Computed values

(101)-oriented α-cristobalite SiO2 with 4.9 single surface silanol groups per square nanometer, etch step (*O)SiF3 + PF5(g) → *OPF4 + SiF4(g) (PF5 breaking the last Si-O back bond; once the site has reacted with 2 HF), A_cell = 1.63 nm² by r²SCAN+rVV10 => length of the new O-P bond in the product 1.56 Å